Simulation summary

vdW-DF2 run on SiH4 adsorbed on a bare RuO2(110) slab, coverage 0.85 per nm², reacted: split into SiH2 (on O and Ru), H (on O) and H (on Ru), 2 Si-H bonds opened (remark: the same calculation in r2SCAN+rVV10 missed its lab check; other products may be lower) finished: energy change on reactive adsorption of the gas-phase molecule (negative if exothermic) = -2.74 eV
RPBE-D3//r²SCAN+rVV10 run on MoO2Cl2 adsorbed on bare amorphous InGaZnO4, coverage 0.86 per nm², reacted: split into MoO2Cl (on Ga and O) and Cl (on Zn), 1 Mo-Cl bond opened (remark: not checked against measurements; one small patch, and a learned potential made the glass; other products may be lower) finished: energy change on reactive adsorption of the gas-phase molecule (negative if exothermic) = -2.76 eV
HSE06-D3//r²SCAN+rVV10 run on HI bound to hydroxylated monoclinic HfO2(-111), areal OH densities: terminal 2.3/nm², bridging 2.3/nm², coverage 0.76 per nm², reacted: split into I (on Hf) and H (on O), 1 I-H bond opened (remark: not checked against measurements; other products may be lower) finished: energy change on reactive adsorption of the gas-phase molecule (negative if exothermic) = -1.84 eV
r²SCAN+rVV10 run on SiH4 on the clean C(100) (2×1) surface, dimers symmetric, coverage 0.99 per nm², reacted: split into SiH3 (on C) and H (on C), 1 Si-H bond opened (remark: this method missed its lab check; other products may be lower) finished: energy change on reactive adsorption of the gas-phase molecule (negative if exothermic) = -3.98 eV
r²SCAN+rVV10 run on AlMe3 adsorbed on bare Ti(0001), coverage 0.84 per nm², reacted: split into AlC3H7 (on Ti) and 2 × H (on Ti), 2 C-H bonds opened (remark: this method missed its lab check; the slab's magnetism is unchecked; the slab's magnetism is probably much exaggerated; counts from the monomer, though the vapour can be largely dimers; other products may be lower) finished: energy change on reactive adsorption of the gas-phase molecule (negative if exothermic) = -4.44 eV
ωB97M-V//r²SCAN+rVV10 run on MeSO3H adsorbed on hydroxylated anatase TiO2(001), with 4.7 terminal OH per nm², coverage 0.78 per nm², reacted: split into CH3SO3 (on Ti) and H (on O), 1 O-H bond opened (remark: not checked against measurements; the real surface's reconstruction is left out; other products may be lower) finished: energy change on reactive adsorption of the gas-phase molecule (negative if exothermic) = -1.70 eV
ωB97M-V//r²SCAN+rVV10 run on HCHO adsorbed on β-Si3N4(0001) with 6.0 NH2 and 6.0 NH per nm², coverage 0.67 per nm², reacted: CH4NO (with NH2 from the surface, on Si) (remark: not checked against measurements; other products may be lower) finished: energy change on reactive adsorption of the gas-phase molecule (negative if exothermic) = -1.25 eV
r²SCAN+rVV10 run on CF adsorbate on non-crystalline Al2O3 with an areal density of 7.2 OH groups per nm², coverage 0.90 per nm², reacted: split into C (on O) and F (on Al), 1 C-F bond opened (remark: not checked against measurements; one small patch, and a learned potential made the glass; the surface is metastable, as it has a lower form; other products may be lower) finished: energy change on reactive adsorption of the gas-phase molecule (negative if exothermic) = -2.46 eV
r²SCAN+rVV10 run on InCl3 adsorbed on the clean Mo(110) surface, coverage 0.89 per nm², reacted: split into In (on Mo) and 3 × Cl (on Mo), 3 In-Cl bonds opened (remark: this method missed its lab check; counts from the monomer, though the vapour can be largely dimers) finished: energy change on reactive adsorption of the gas-phase molecule (negative if exothermic) = -6.41 eV
r²SCAN+rVV10 run on ZnMe2 adsorbed on Ru(0001), with a quarter layer of O in hcp hollows (2×2), coverage 0.99 per nm², reacted: split into ZnCH3 (on Ru) and CH3 (on Ru), 1 Zn-C bond opened (remark: not checked against measurements; other products may be lower) finished: energy change on reactive adsorption of the gas-phase molecule (negative if exothermic) = -1.84 eV
ωB97M-V//r²SCAN+rVV10 run on Cl2 adsorbed on Si(100)-(2×1), with one NH2 and one H on each dimer, and every NH2 on the same side of the row, coverage 0.85 per nm², reacted: split into Cl (on Si) and Cl (unbound), 1 Cl-Cl bond opened (remark: not checked against measurements; other products may be lower) finished: energy change on reactive adsorption of the gas-phase molecule (negative if exothermic) = -3.77 eV
r²SCAN+rVV10 run on MoF6 adsorbed on bare θ-TaN(0001), ending in Ta, coverage 1.12 per nm², reacted: split into MoF4 (on Ta) and 2 × F (on Ta), 2 Mo-F bonds opened (remark: this method missed its lab check; the surface is metastable, as it has a lower form; other products may be lower) finished: energy change on reactive adsorption of the gas-phase molecule (negative if exothermic) = -7.39 eV
rev-vdW-DF2//r²SCAN+rVV10 run on atomic N adsorbed on amorphous SiO2 with 2.1 OSiMe3 and 2.1 OH per nm², coverage 0.69 per nm², reacted: CH3N (with CH3 from the surface, on Si) (remark: not checked against measurements; one small patch, and a learned potential made the glass; the surface is metastable, as it has a lower form; other products may be lower) finished: energy change on reactive adsorption of the gas-phase molecule (negative if exothermic) = -3.48 eV
HSE06-D3//r²SCAN+rVV10 run on SiH3(NMe2) adsorbed on Ge(100)-(2×1), with one Cl on each dimer atom, coverage 0.78 per nm², reacted: split into SiC2H8NCl (with Cl from the surface, unbound) and H (on Ge), 1 Si-H bond opened (remark: not checked against measurements; other products may be lower) finished: energy change on reactive adsorption of the gas-phase molecule (negative if exothermic) = -0.93 eV
r²SCAN+rVV10 run on acetic acid adsorbed on AlN(0001), with NH2 on three in four of the top Al atoms and NH3 on the rest, coverage 1.00 per nm², reacted: split into C2H3O2 (unbound) and H (on N), 1 O-H bond opened (remark: not checked against measurements; the slab has an unscreened polarization field; other products may be lower) finished: energy change on reactive adsorption of the gas-phase molecule (negative if exothermic) = -0.89 eV
rev-vdW-DF2 run on WCl6 adsorbed on the clean W(110) surface, coverage 0.88 per nm², reacted: split into WCl4 (on W) and 2 × Cl (on W), 2 W-Cl bonds opened (remark: the same calculation in r2SCAN+rVV10 missed its lab check) finished: energy change on reactive adsorption of the gas-phase molecule (negative if exothermic) = -7.97 eV
rev-vdW-DF2//r²SCAN+rVV10 run on O2 adsorption complex on Si0.5Ge0.5(100)-(2x1) at an chlorine coverage of one atom per dimer atom, coverage 0.82 per nm², reacted: split into 2 × O (on Si), 1 O-O bond opened (remark: not checked against measurements; one random arrangement of the alloy; other products may be lower) finished: energy change on reactive adsorption of the gas-phase molecule (negative if exothermic) = -7.04 eV
r²SCAN+rVV10 run on SiH2 adsorbed on bare NiSi(010), in the setting Pnma, whose b is the shortest axis, coverage 0.89 per nm², reacted: split into SiH (on Ni and Si) and H (on Ni), 1 Si-H bond opened (remark: not checked against measurements; the thin slab distorts; the surface is metastable, as it has a lower form; other products may be lower) finished: energy change on reactive adsorption of the gas-phase molecule (negative if exothermic) = -4.55 eV
RPBE-D3//r²SCAN+rVV10 run on atomic Cl adsorbed on GaN(0001), with three Cl for every four top Ga atoms, coverage 0.95 per nm², reacted: on 1 Ga, Cl came loose from the slab, and in the surface 4 Ga-Cl bonds opened and 1 Ga-Cl bond formed (remark: not checked against measurements; the slab has an unscreened polarization field; other products may be lower) finished: energy change on reactive adsorption of the gas-phase molecule (negative if exothermic) = -1.13 eV
vdW-DF2 run on SiH3 adsorbed on the clean Rh(111) surface, coverage 1.01 per nm², reacted: split into SiH (on Rh) and 2 × H (on Rh), 2 Si-H bonds opened (remark: the same calculation in r2SCAN+rVV10 missed its lab check) finished: energy change on reactive adsorption of the gas-phase molecule (negative if exothermic) = -3.26 eV
rev-vdW-DF2//r²SCAN+rVV10 run on GaMe3 adsorbed on fluorinated bixbyite In2O3(111), with 10.1 F per nm², coverage 0.56 per nm², reacted: split into GaC2H6 (on F) and CH3 (on In), 1 Ga-C bond opened (remark: not checked against measurements; one of several forms of this termination; other products may be lower) finished: energy change on reactive adsorption of the gas-phase molecule (negative if exothermic) = -2.22 eV
RPBE-D3//r²SCAN+rVV10 run on H2S adsorbed on GaAs(110) carrying a single OH on every top-layer Ga and a single H on every top-layer As, coverage 0.74 per nm², reacted: split into SH (on Ga) and H (on O), 1 S-H bond opened (remark: not checked against measurements; the surface is metastable, as it has a lower form; other products may be lower) finished: energy change on reactive adsorption of the gas-phase molecule (negative if exothermic) = -0.59 eV
RPBE-D3//r²SCAN+rVV10 run on CF2 adsorbed on bare β-Ga2O3(010), coverage 0.73 per nm², reacted: split into CF (on Ga and O) and F (on Ga), 1 C-F bond opened (remark: not checked against measurements; the surface is metastable, as it has a lower form; other products may be lower) finished: energy change on reactive adsorption of the gas-phase molecule (negative if exothermic) = -3.85 eV
RPBE-D3//r²SCAN+rVV10 run on WCl5 adsorbed on bare monoclinic ZrO2(-111), coverage 0.75 per nm², reacted: split into WCl4 (on O and Zr) and Cl (on Zr), 1 W-Cl bond opened (remark: not checked against measurements; other products may be lower) finished: energy change on reactive adsorption of the gas-phase molecule (negative if exothermic) = -3.00 eV